Computed values

| Crystal | System | Method | Remark | Result |
|---|---|---|---|---|
| Ti-doped polar orthorhombic HfO₂ (Pca2₁) with Ti on 3.12% of cation sites | stress-free, one quasi-random Hf31TiO64 cell, uniform polarization reversal with oxygen crossing the cation planes, through Pbcm | DFT-LDA | the same calculation in r2SCAN+rVV10 missed its lab check; real films switch at far lower fields | intrinsic coercive field from the path's steepest slope (forward) 17.8 MV/cm; intrinsic coercive field from the path's steepest slope (backward) 17.8 MV/cm |
| single Al atom on freestanding pristine monolayer MoSe₂ in the 1H phase | - | HSE06+rVV10 on r2SCAN+rVV10 geometries | the same calculation in r2SCAN+rVV10 missed its lab check | binding energy (at its deepest site, against the free atom, positive if bound) 1.48 eV; energy relative to the free atom (at the transition state for passing through) 0.27 eV |
| 1,3-dimethylimidazol-2-ylidene adsorbed on bare Mo(110) | coverage 0.89 per nm², intact | vdW-DF2 | - | shortest bond from adsorbate C to surface Mo 2.18 Å |
| reaction SiCl* → Cl* + Si* on Si-terminated TiSi(210) (axes b < c < a) | - | r2SCAN+rVV10//rev-vdW-DF2 | not checked against measurements | reaction energy (each species adsorbed separately) -0.33 eV |